Calculated properties

According to LAK, Cu1 Sb1 [Fm-3m, No. 225] has a volume of 20.9 Å3/atom.

At the r²SCAN level, iron monosilicide [P6/mmm, No. 191] shows a volume of 12.9 Å3/atom.

According to r²SCAN, Cu1 Ga1 Pd2 [P4/mmm, No. 123] has a volume of 13.7 Å3/atom.

At the PBEsol level, Br1 Cl1 H4 O2 V1 [Cm, No. 8] (remark: not the ground state) shows a volume of 13.1 Å3/atom.

According to PBEsol, Lu1 S4 Sc2 [C2/m, No. 12] has a volume of 20.1 Å3/atom.

At the LDA level, Hg1 Mg1 S1 Se2 Zn1 [Cc, No. 9] shows a volume of 24.0 Å3/atom.

According to PBEsol, SnGe3 [P-4m2] has a volume of 25.6 Å3/atom.

At the PBEsol level, Ga1 N1 Ti6 [R-3, No. 148] shows a volume of 14.8 Å3/atom.

According to LAK, C1 Nb4 P1 Sb2 [P-3m1, No. 164] has a volume of 18.2 Å3/atom.

According to rSCAN, AuPd2 [Fm-3m] has a volume of 19.1 Å3/atom.

According to HSE06, Ba4 Ge3 O12 Si1 [P1, No. 1] has a volume of 17.0 Å3/atom.

At the PBEsol level, Al1 Ga3 N3 P1 [P3m1, No. 156] shows a volume of 13.2 Å3/atom.